optB86b-vdW on r²SCAN geometries predicts that solute Ta atoms in RuTi in Pm$\bar{3}$m (Δμ$_{i}$ ≤ 0 and vacancy E$_{f}$ ≥ 0 as the only bounds on the rich limits, no limits from other compounds) (remark: the same calculation in r2SCAN missed its lab check; this route is in doubt) has an activation energy for Ru-vacancy-mediated diffusion at equilibrium under Ru-rich conditions, referenced to the most stable site of 9.32 eV and a Q (V_Ru mechanism, equilibrium, Ti-rich, from the most stable site) of 5.23 eV.